Within PBEsol, Zn substituting for Cu (Zn_Cu) in a sheet of CuC₄N₂H₄Cl₂ (1/4 substitution) is found to have an E_vac − E_VBM of 5.4 eV.
rocksalt lead polonide(001) (t_film = 13.1 Å) was studied in r2SCAN, where its E_vac − E_VBM equals 4.6 eV.
Within PBEsol, HfTiNi₂Si₂(112̄0) [R3m, #160] (t_film = 7.9 Å) is found to have an E_vac − E_VBM of 4.1 eV.
A sheet of Cu2CrSe4 was studied in HISS, where its E_vac − E_VBM equals 5.7 eV.
The (11-20) surface of Cd4HgS2Se3 [R3m] (4.2 Å film) was studied in PBEsol, where its E_vac − E_VBM equals 5.7 eV.
A sheet of Zr2TiSe6 [P-31m] (2 layers) was studied in rVV10, where its E_vac − E_VBM equals 5.6 eV.
A freestanding sheet of PtSSe [P3̄m1, #164] (1-layer) was studied in rVV10 (remark: doubtful), where its E_vac − E_VBM equals 6.5 eV.
silver gallium disulfide(010) [Pna2₁, #33] (t_film = 7.9 Å) was studied in r2SCAN, where its E_vac − E_VBM equals 6.2 eV.